Simulation summary

Q: What does r²SCAN give for TiSi(111)/Si(001) interface with W substituted for Ti (0.56×10¹⁴ per cm²) (remark: an idealized interface; this method failed its lab check)?
A: The interface segregation energy with respect to a bulk-like site in TiSi is -0.51 eV and the dopant-induced shift of the electron Schottky barrier is -0.03 eV.

Task: estimate the r²SCAN result for Si substituting for Ga at the HfN(111)/GaN(0001) interface (0.71×10¹⁴ per cm²) (remark: the reference site may not be converged; an idealized interface; this method failed its lab check on Si and Ge).
Answer: interface segregation energy with respect to a bulk-like site in GaN -0.75 eV

Q: What does r²SCAN give for NiSi(010)/Si(001) interface with Pd substituted for Ni (0.84×10¹⁴ per cm²) (remark: an idealized interface; this method failed its lab check)?
A: The interface segregation energy with respect to a bulk-like site in NiSi is -0.38 eV and the dopant-induced shift of the electron Schottky barrier is 0.00 eV.

Q: What does r²SCAN give for C49-TiSi2(010)//Si0.5Ge0.5(001) interface, Sb on Ge/Si site (0.81×10¹⁴ per cm²) (remark: the reference site may not be converged; an idealized interface; this method failed its lab check)?
A: The interface segregation energy with respect to a bulk-like site in Si0.5Ge0.5 is -1.09 eV and the dopant energy at the interface minus that in bulk C49-TiSi2 is -1.82 eV.

Q: What does r²SCAN give for Mg in place of Al or Ga at the interface of AlN on GaN(0001) (2.85×10¹⁴ per cm²)?
A: The interface segregation energy with respect to a bulk-like site in GaN is -0.07 eV, the interface segregation energy with respect to a bulk-like site in AlN is -0.24 eV and the partition energy E_part (in AlN − in GaN) is 0.17 eV.

Task: estimate the HSE result for As_Si at the TiSi(101)/Si(001) interface (1.69×10¹⁴ per cm²) (remark: a nearly equal site gives another shift; an idealized interface; the same calculation in r2SCAN failed its lab check).
Answer: E(impurity at interface) − E(impurity in bulk Si) -0.83 eV, interface segregation energy with respect to a bulk-like site in TiSi -0.39 eV, relative solute energy in bulk TiSi (solute in bulk Si taken as zero) -0.44 eV and dopant-induced shift of the electron Schottky barrier -0.37 eV

Q: What does r²SCAN give for Pt in place of Co at the interface of CoSi2(111) on Si(111), type A (0.65×10¹⁴ per cm²) (remark: another sort of site lies lower; the contact is strongly strained; an idealized interface; this method failed its lab check)?
A: The interface segregation energy with respect to a bulk-like site in CoSi2 is 0.46 eV.

Q: What does r²SCAN give for NiSi(010)/Si(001) interface with Nb substituted for Ni (1.69×10¹⁴ per cm²) (remark: a lone dopant may differ; an idealized interface; this method failed its lab check)?
A: The interface segregation energy with respect to a bulk-like site in NiSi is -1.03 eV and the dopant-induced shift of the electron Schottky barrier is 0.02 eV.

Q: What does HSE give for interfacial F interstitial, Sc3Si5(11-20) on Si(001) (1.12×10¹⁴ per cm²) (remark: another sort of site lies lower; an idealized interface; the same calculation in r2SCAN failed its lab check)?
A: The E(impurity at interface) − E(impurity in bulk Si) is -2.34 eV, the interface segregation energy with respect to a bulk-like site in Sc3Si5 is -0.77 eV, the relative solute energy in bulk Sc3Si5 (solute in bulk Si taken as zero) is -1.57 eV and the dopant-induced shift of the electron Schottky barrier is 0.16 eV.

Q: What does HSE give for As_Si at the IrSi(001)/Si(111) interface (1.3×10¹⁴ per cm²) (remark: the contact is strongly strained; an idealized interface; the same calculation in r2SCAN failed its lab check)?
A: The E(impurity at interface) − E(impurity in bulk Si) is -0.84 eV, the interface segregation energy with respect to a bulk-like site in IrSi is -0.89 eV and the relative solute energy in bulk IrSi (solute in bulk Si taken as zero) is 0.05 eV.

Q: What does r²SCAN give for NiSi(010)/Si(001) interface with Co substituted for Ni (1.69×10¹⁴ per cm²) (remark: an idealized interface; this method failed its lab check)?
A: The interface segregation energy with respect to a bulk-like site in NiSi is -0.09 eV and the dopant-induced shift of the electron Schottky barrier is 0.01 eV.

Task: estimate the r²SCAN result for Al in place of Si at the interface of SiO2 on Si(001), model with a dimer (0.42×10¹⁴ per cm²) (remark: an idealized interface; this method failed its lab check).
Answer: E(impurity at interface) − E(impurity in bulk Si) -0.97 eV

Q: What does HSE give for Sc in place of Ti at the interface of C54-TiSi2(311) on Si(111) (1.3×10¹⁴ per cm²) (remark: the contact is strongly strained; an idealized interface; the same calculation in r2SCAN failed its lab check)?
A: The impurity segregation energy at the interface with respect to bulk TiSi2 (C54) is -0.63 eV.

Task: estimate the HSE result for Al substituting for Si at the type-A CoSi2(111)/Si(111) interface (1.95×10¹⁴ per cm²) (remark: the contact is strongly strained; an idealized interface; the same calculation in r2SCAN failed its lab check).
Answer: E(impurity at interface) − E(impurity in bulk Si) -1.61 eV, interface segregation energy with respect to a bulk-like site in CoSi2 -0.56 eV and relative solute energy in bulk CoSi2 (solute in bulk Si taken as zero) -1.05 eV

Task: estimate the HSE result for Ge_Si at the Er3Si5(11-21)/Si(001) interface (1.69×10¹⁴ per cm²) (remark: an idealized interface; the same calculation in r2SCAN failed its lab check).
Answer: E(impurity at interface) − E(impurity in bulk Si) -0.24 eV, interface segregation energy with respect to a bulk-like site in Er3Si5 -0.19 eV and relative solute energy in bulk Er3Si5 (solute in bulk Si taken as zero) -0.05 eV

Q: What does r²SCAN give for In on the shared Ge/Si sublattice at the interface of NiSi0.5Ge0.5(10-1) with Si0.5Ge0.5(111) (0.94×10¹⁴ per cm²) (remark: an idealized interface; this method failed its lab check)?
A: The interface segregation energy with respect to a bulk-like site in Si0.5Ge0.5 is -1.25 eV, the interface segregation energy with respect to a bulk-like site in NiSi0.5Ge0.5 is -0.64 eV and the dopant-induced shift of the electron Schottky barrier is 0.05 eV.